formula, symmetry, system, method, surface energy [J/m2]
(001) Zr₂N surface, P4₂/mnm, 6.6 Å thin film, PET-MAD-S 1.6 (machine-learned potential), 2.34
(100) CoAsP surface, P2₁, 15.6 Å thin film, GGA-PBE, 1.00
(110) Ti₂CN surface, P4/mmm, 4.2 Å thin film, GGA-PBEsol, 1.81
(100) Zr₄CoAu surface, I422, 6.7 Å thin film, GGA-PBE, 1.66